Ni3Si in Pm-3m, ruthenium atom occupying a silicon lattice site (RuSi), 1/8 substitution by DFT (PBEsol) => DOS within ~0.4 eV of EF 0.834 states/eV per atom, near-EF spin polarization -3.18 %, net spin magnetic moment per cell 2.354 μB, largest atomic spin magnetic moment 0.845 μB
FeCo in P-6m2 by r2SCAN meta-GGA => DOS within ~0.4 eV of EF 0.979 states/eV per atom, near-EF spin polarization -73.31 %, largest atomic spin magnetic moment 2.765 μB [lab value: FeCo (Pm-3m): ordered moment = 2.8 μB (for Fe, ordered alloy, approximate, neutron diffraction and magnetization)]
ordered Sn0.5Si0.3Ge0.2 in Cm by mBEEF => DOS within ~0.4 eV of EF 0.052 states/eV per atom
Cu7Ge in Fm-3m, neutral germanium on the copper site (GeCu) (next to 12 Cu), 32-atom host supercell by DFT-LDA => DOS within ~0.4 eV of EF 0.310 states/eV per atom
Cu3MoSe4 in P-43m, sulfur atom occupying a selenium lattice site (SSe), 1/16 substitution by HSE06 hybrid DFT (remark: doubtful: the cells may be in different spin or electronic states, so their differences needn't come from the stated change) => DOS within ~0.4 eV of EF 0.522 states/eV per atom
ordered W0.625Mo0.375 in Pmm2, neutral interstitial oxygen atom (O_i), 32-atom host supercell by HSE06 hybrid DFT => DOS within ~0.4 eV of EF 0.395 states/eV per atom
Zn2NiSr2P3 in P6_3/mmc, barium atom occupying a strontium lattice site (BaSr), 1/12 substitution by DFT-LDA => DOS within ~0.4 eV of EF 0.378 states/eV per atom, largest atomic spin magnetic moment 0.001 μB
NbTiO4 in Cm by DFT (PBEsol) (remark: doubtful: the result may have an error that comes from the set-up or the analysis) => DOS within ~0.4 eV of EF 0.531 states/eV per atom